DFT results

DFT-r2SCAN run on indium(III) phosphide, S–C defect pair (S_{P}–C_{P}), charge state 0, Cs symmetry finished: ⟨d(C–In)⟩ (defect C, 4 neighbors, 64-site cell, 1 k-point) = 2.228 angstrom, net integrated spin magnetization = 0 μ_B